Computed values

CuCrO<sub>2</sub> (1-102)/BaSb<sub>2</sub>O<sub>6</sub> (11-20) by r²SCAN+rVV10 → work of separation 2.16 J/m², shortest distance across 1.93 Å, interface dipole -0.0625 eV
Sc4Tl2O (space group I4/mmm) by r2SCAN → volume 20.3 Å³/atom
AgBr (100) grown on cubic GeTe (100) by r²SCAN+rVV10 with HSE06 band edges → valence offset (film less substrate) -1.28 eV, conduction offset (film less substrate) 0.384 eV
P-3m1 CaZn2P2(10-11) on P-4m2 Si3Ge(110) [diamond structure (100)] by r²SCAN+rVV10 → shortest distance across 2.28 Å, interface dipole -1.05 eV